{"compound": "TiVC2", "space_group": "R-3m", "method": "DFT-PBEsol", "electronic density of states near the Fermi level (within about 0.2 eV) [states/eV per atom]": 0.421, "⟨vF⟩ [10⁵ m/s]": 4.046}
{"compound": "BaBC7", "space_group": "Amm2, orthorhombic", "method": "DFT-PBEsol", "electronic density of states near the Fermi level (within about 0.2 eV) [states/eV per atom]": 0.217}
{"compound": "Pd4Ni2Si3", "space_group": "Amm2", "method": "DFT-PBE", "electronic density of states near the Fermi level (within about 0.2 eV) [states/eV per atom]": 0.229}
{"compound": "Fe", "space_group": "Fm-3m, cubic", "system": "ε_biax = +4.5% in the (110) plane, all other strains zero", "experiment": "unstrained Fe (γ (fcc)): ordered moment = 0.7 μB (for Fe, precipitates in fcc copper, 1.5-4.6 K, neutron diffraction)", "method": "DFT-PBE", "electronic density of states near the Fermi level (within about 0.2 eV) [states/eV per atom]": 1.814, "⟨vF⟩ [10⁵ m/s]": 2.536, "DOS spin polarization near EF [%]": 9.95, "maximum local spin moment [μ_B]": 2.133}
{"compound": "delta-NbN", "system": "1.5 GPa", "method": "DFT-r2SCAN", "electronic density of states near the Fermi level (within about 0.2 eV) [states/eV per atom]": 0.498}
{"compound": "MoCrB8", "space_group": "C2/m", "method": "DFT-PBEsol", "electronic density of states near the Fermi level (within about 0.2 eV) [states/eV per atom]": 0.101}
{"compound": "SnSeTe", "space_group": "P3m1, trigonal", "method": "optB88-vdW", "remark": "doubtful", "electronic density of states near the Fermi level (within about 0.2 eV) [states/eV per atom]": 0.467}
{"compound": "rock-salt GeC", "space_group": "Fm-3m", "method": "DFT-PBEsol", "electronic density of states near the Fermi level (within about 0.2 eV) [states/eV per atom]": 0.421, "⟨vF⟩ [10⁵ m/s]": 7.005, "polycrystalline shear modulus in the Voigt-Reuss-Hill approximation [GPa]": 111.3, "polycrystalline Young's modulus (Hill) [GPa]": 278.2, "C11 [GPa]": 297.5, "C12 [GPa]": 129.7}
{"compound": "HfTa3Si4", "space_group": "Pmm2", "system": "at 10 GPa", "method": "DFT-PBE", "electronic density of states near the Fermi level (within about 0.2 eV) [states/eV per atom]": 0.405}
{"compound": "NaHgP", "space_group": "P4/nmm, tetragonal", "method": "DFT-r2SCAN", "remark": "doubtful", "electronic density of states near the Fermi level (within about 0.2 eV) [states/eV per atom]": 0.044}
{"compound": "Sc2TiAlO6", "space_group": "P4/mmm", "method": "DFT-PBEsol", "electronic density of states near the Fermi level (within about 0.2 eV) [states/eV per atom]": 0.427}
{"compound": "Cu2NF", "space_group": "P-4m2, tetragonal", "method": "DFT (LDA)", "electronic density of states near the Fermi level (within about 0.2 eV) [states/eV per atom]": 0.310, "⟨vF⟩ [10⁵ m/s]": 3.705}